Computed values

formula  space group  case  functional  remark  result
Ti-Ni-Cu compound TiNi2Cu  Pmmn  top surface (100), transport along [001], monocrystalline, completely diffuse boundary scattering, cell chosen with a < b  r²SCAN + a Boltzmann size-effect model  not checked against measurements; its bulk resistivity comes from a calculation that missed its lab check  resistivity at 295 K for a film thickness of 5 nm 61.2 μΩ cm; resistivity at 295 K for a film thickness of 10 nm 44.3 μΩ cm; resistivity at 295 K for a film thickness of 20 nm 35.7 μΩ cm
wurtzite GaN with Sc on 16.7% of the cation sites  -  (0001) film at +1% biaxial strain, one quasi-random Ga40Sc8N48 cell, single domain  DFT (LDA)  not checked against measurements  C11 307 GPa; C12 132 GPa; C13 115 GPa; C33 289 GPa; C44 86 GPa
amorphous 1:2:1 indium-gallium-zinc oxide  -  O atom (bonded to 1 In, 2 Ga and 1 Zn; 2.84 Å from the defect) at interstitial H (charge -1; as H on metal; nearest metals Zn at 1.7 Å, In at 2.0 Å, In at 2.6 Å, Zn at 3.0 Å and Ga at 3.1 Å)  LAK on r²SCAN geometries  such values missed their lab check; a learned potential made the glass; usually not the lowest form at this charge  nuclear quadrupole coupling constant C_Q of ¹⁷O 3.57 MHz
cubic boron nitride  -  nitrogen self-interstitial (N_{i}), charge 0, spin 1/2, about D2 symmetry, nucleus: B with 4 N at 1.44 to 1.60 Å, 1.44 Å from the atom with the most spin, mean of 4 alike  hybrid DFT (HSE06)  in a test radical the isotropic part was over 25% off the all-electron value  isotropic component of the boron-11 hyperfine interaction 12.3 MHz; dipolar hyperfine coupling T of ¹¹B (A∥ = a_iso + 2T) 4.89 MHz